First-principles data

Task: estimate the harmonic transition-state theory on r2SCAN+rVV10//rev-vdW-DF2 result for the reaction Ru(C6H6)(chd)* + O* → Ru(chd)* + cyclo[CH(O)CHCHCHCHCH]* on Ru(0001) precovered with 7.5 O per nm² (1.59 nm² cell, chd: 1,3-cyclohexadiene) (remark: the same calculation in rev-vdW-DF2 missed its lab check on clean surfaces' barriers; the path may rise further; only an estimate, as no saddle converged; may be too fast, as any rise to the separated fragments isn't counted).
Answer: log10(kf/s⁻¹) at 200 °C, per site at unit coverages 2.3, log10(kf/s⁻¹) at 300 °C, per site at unit coverages 3.9 and log10(kf/s⁻¹) at 400 °C, per site at unit coverages 5.1